First-principles data

| Compound | System | Theory | Remark | Thermodynamic threshold (T = 0 K) [eV] |
|---|---|---|---|---|
| electron-induced heterolytic cleavage of gas-phase Y(NH2) into the Y cation and the NH2 anion | - | ωB97M-V//ωB97X-D3(BJ) | not checked against measurements; a ground state's spin is unsure; spin-contaminated | 9.74 |
| the gas-phase dissociative ionization e⁻ + CH2FI → CHFI⁺ + H + 2 e⁻ | - | PBE0-D3(BJ)//ωB97X-D3(BJ) | - | 12.20 |
| the gas-phase dissociative electron attachment e⁻ + W(OH)2 → W(OH)⁻ + OH | - | PBE0-D3(BJ)//ωB97X-D3(BJ) | not checked against measurements; a ground state's spin is unsure | 4.37 |
| electron-impact ion-pair formation from gas-phase YCl3(PH3) producing YCl3⁻ and PH3⁺ | - | PBE0-D3(BJ)//ωB97X-D3(BJ) | not checked against measurements | 9.05 |
| gas-phase dissociative ionization e⁻ + iPr-amd → (CH3)2CHNCNCH(CH3)2 + CH3⁺ + 2 e⁻ | parent molecule: the neutral radical of the N,N'-diisopropylacetamidinato ligand | PBE0-D3(BJ)//ωB97X-D3(BJ) | not checked against measurements | 11.11 |
| gas-phase dissociative ionization e⁻ + BMe(OH) → B(OH) + CH3⁺ + 2 e⁻ | - | r²SCAN-D4//ωB97X-D3(BJ) | not checked against measurements | 12.72 |
| the gas-phase dissociative ionization e⁻ + La(iPrCp)2 → La(iPrCp) + iPrCp⁺ (rearranged) + 2 e⁻ | - | PBE0-D3(BJ)//ωB97X-D3(BJ) | not checked against measurements; a ground state's spin is unsure | 11.17 |
| the gas-phase dissociative electron attachment e⁻ + SiCl2(NMe3) → SiCl(NMe3) + Cl⁻ | - | B2GP-PLYP-D3(BJ)//ωB97X-D3(BJ) | not checked against measurements | 0.90 |